formula  space group  functional  magnetization M [μB/atom]
scotlandite (lead sulphite)  -  r²SCAN  0.00
TlCrF4  P4/mmm  r²SCAN  0.00
MnCrB2O5  P-1  r2SCAN+U+rVV10  0.00
BaRhBi  P63/mmc  GGA-PBE  0.00